Within r²SCAN, InAlAsBi (Pm) is found to have a lowest zone-centre optic mode frequency (negative when imaginary) of 32.63 1/cm.